Calculated properties

According to r2SCAN+SOC, a (010)-oriented surface of Zr$_2$PtGe (P2$_1$/m, No. 11) (7.8-Å-thick slab) has a surface energy of 1.85 J/m2. At the GGA-PBEsol level, a (001)-oriented surface of Pd$_2$Ni (I4/mmm, No. 139) (10.9-Å-thick slab) shows a surface energy of 1.81 J/m2. According to r2SCAN meta-GGA, a (010)-oriented surface of Ba$_3$SiI$_2$ (Fddd, No. 70) (10.4-Å-thick slab) has a surface energy of 0.29 J/m2. At the GGA-PBEsol level, the (010) surface of Zr2CoSi2 (C2/m) (5.8 Å film) shows a surface energy of 2.63 J/m2. According to r2SCAN meta-GGA, the (11-20) surface of SrMgZn (P-6m2) (12.0 Å film) has a surface energy of 0.66 J/m2. At the PET-OMat-S (machine-learned potential) level, a (110)-oriented surface of Ti$_3$Nb$_2$Ru$_5$ (P4/mmm, No. 123) (4.3-Å-thick slab) shows a surface energy of 2.19 J/m2. At the r2SCAN meta-GGA level, a (100)-oriented surface of Fe$_3$RhPd$_2$ (Cmmm, No. 65) (3.8-Å-thick slab) (remark: doubtful: it includes the strain energy of another functional's geometry) shows a surface energy of 1.99 J/m2. According to GGA-PBEsol, a (11-20)-oriented surface of ordered Ba$_{0.5}$Ca$_{0.5}$F (R-3m, No. 166) (10.9-Å-thick slab) has a surface energy of 0.43 J/m2. At the PET-OMAD-S (machine-learned potential) level, a (100)-oriented surface of RbAuS$_2$ (Cmcm, No. 63) (5.7-Å-thick slab) shows a surface energy of 0.16 J/m2. According to HSE06 hybrid DFT, a (101)-oriented surface of VMoTaO$_6$ (P-42$_1$m, No. 113) (8.3-Å-thick slab) (remark: doubtful: it includes the strain energy of another functional's geometry) has a surface energy of 1.53 J/m2. According to r2SCAN meta-GGA, a (101)-oriented surface of Y$_2$ScCu$_3$ (P4/mmm, No. 123) (9.6-Å-thick slab) has a surface energy of 1.54 J/m2. According to HSE06 hybrid DFT, the (001) surface of HfZr2Cr2N5 (C2/m) (9.8 Å film) (remark: doubtful: it includes the strain energy of another functional's geometry) has a surface energy of 1.56 J/m2. At the BEEF-vdW level, the (100) surface of Ti2VGe2 (P4/mbm) (13.1 Å film) (remark: doubtful: it includes the strain energy of another functional's geometry) shows a surface energy of 2.21 J/m2. According to HSE12s, a (0001)-oriented surface of Cu$_4$Al (P-3m1, No. 164) (20.3-Å-thick slab) (remark: doubtful: it includes the strain energy of another functional's geometry) has a surface energy of 1.47 J/m2. According to HSE06 hybrid DFT, the (001) surface of KInS (Cmcm) (12.0 Å film) (remark: doubtful: it includes the strain energy of another functional's geometry) has a surface energy of 0.20 J/m2. At the r2SCAN meta-GGA level, a (110)-oriented surface of La$_3$Pt$_2$Si$_4$ (C2/m, No. 12) (7.8-Å-thick slab) shows a surface energy of 1.28 J/m2.